First-principles data

compound; system; functional; remark; result
clean (100) surface of silicon with p(2×2) ordering of buckled dimers; "surface Si atom (bonded to 3 Si, and to C of the adsorbate; 0.3 Å below the adsorbate-free surface's top heavy atom) beside intact adsorbed Pt(MeCp)Me3, coverage 0.85 per nm²"; HSE06 ΔSCF on r²SCAN+rVV10 geometries; "its lab check passed, but had no case like this; partly dissociated, with a bond stretched by over 18%; at best metastable, as a reacted form is lower"; "Si 2p3/2 core ionization energy (relative to the vacuum level of the surface with no adsorbate, calibrated using one experimental peak) 104.50 eV; Si 2p3/2 core-level shift with respect to the substrate line 0.20 eV"
bare Ru(0001); Si atom (bonded to 3 O and C) of intact adsorbed (3-aminopropyl)triethoxysilane, coverage 0.63 per nm²; r²SCAN ΔSCF on r²SCAN+rVV10 geometries; its lab check passed, but had no case like this; EB(Si 2p3/2) (EF = 0, calibrated to one experimental line) 102.71 eV
amorphous SiO2 surface with Si-CH3 species at an areal density of 4.1 nm⁻²; "surface Si atom (bonded to 4 O, and to F of the adsorbate; 3.3 Å below the adsorbate-free surface's top heavy atom) beside adsorbed atomic F, coverage 0.69 per nm²"; r²SCAN ΔSCF on r²SCAN+rVV10 geometries; "its lab check passed, but had no case like this; one small patch, and a learned potential made the glass; at best metastable, as a reacted form is lower"; "Si 2p3/2 core ionization energy (relative to the vacuum level of the surface with no adsorbate, calibrated using one experimental peak) 108.26 eV; Si 2p3/2 core-level shift with respect to the substrate line 0.17 eV; initial-state component of the Si 2p3/2 binding energy shift with respect to the substrate line 0.25 eV; screening component of the substrate-referenced silicon 2p3/2 binding-energy shift -0.08 eV"
bare Ta(110); "Si atom (in F3Si; bonded to 3 F, and to Ta of the surface) of reacted SiF4 (split into F3Si (on Ta) and F (on Ta)), coverage 0.81 per nm²"; r²SCAN ΔSCF on r²SCAN+rVV10 geometries; "its lab check passed, but had no case like this; other products may be lower"; EB(Si 2p3/2) (EF = 0, calibrated to one experimental line) 101.74 eV
clean CoSi2(111) surface with Si–Co–Si trilayer termination; "surface Si atom (bonded to 4 Co and Si, and to Ti of the adsorbate; 1.5 Å below the adsorbate-free surface's top heavy atom) beside reacted TiBr4 (split into Br3Ti (on Co and Si) and Br (on Co and Si)), coverage 0.91 per nm²"; r²SCAN ΔSCF on r²SCAN+rVV10 geometries; "its lab check passed, but had no case like this; other products may be lower"; "EB(Si 2p3/2) (EF = 0, calibrated to one experimental line) 99.53 eV; Si 2p3/2 core-level shift with respect to the substrate line 0.14 eV; initial-state component of the Si 2p3/2 binding energy shift with respect to the substrate line 0.15 eV; screening component of the substrate-referenced silicon 2p3/2 binding-energy shift -0.01 eV"
Si0.5Ge0.5(100)-(2×1), with one H on each dimer atom; "surface Si atom (bonded to H, Si and Ge, and to Cl of the adsorbate; 0.1 Å below the adsorbate-free surface's top heavy atom) beside reacted InCl3 (inserted into a surface Ge-Si bond), coverage 0.82 per nm²"; r²SCAN ΔSCF on r²SCAN+rVV10 geometries; "its lab check passed, but had no case like this; one random arrangement of the alloy; other products may be lower"; "Si 2p3/2 core ionization energy (relative to the vacuum level of the surface with no adsorbate, calibrated using one experimental peak) 105.17 eV; Si 2p3/2 core-level shift with respect to the substrate line 1.21 eV; initial-state component of the Si 2p3/2 binding energy shift with respect to the substrate line 0.78 eV; screening component of the substrate-referenced silicon 2p3/2 binding-energy shift 0.43 eV"
Ir(111), with a quarter layer of O in fcc hollows (2×2); Si atom (bonded to 3 H and N) of intact adsorbed SiH3(NEt2), coverage 0.98 per nm²; r²SCAN ΔSCF on r²SCAN+rVV10 geometries; "its lab check passed, but had no case like this; at best metastable, as a reacted form is lower"; EB(Si 2p3/2) (EF = 0, calibrated to one experimental line) 100.70 eV
clean (001)-oriented C54 TiSi2 surface; "surface Si atom (bonded to Si and 4 Ti, and to Zr of the adsorbate; 0.3 Å below the adsorbate-free surface's top heavy atom) beside intact adsorbed Zr(NMe2)4, coverage 0.64 per nm²"; RPBE ΔSCF on r²SCAN+rVV10 geometries; "its lab check passed, but had no case like this; the thin slab distorts; the surface is metastable, as it has a lower form; a bond of the surface opens"; "EB(Si 2p3/2) (EF = 0, calibrated to one experimental line) 98.80 eV; Si 2p3/2 core-level shift with respect to the substrate line -0.27 eV"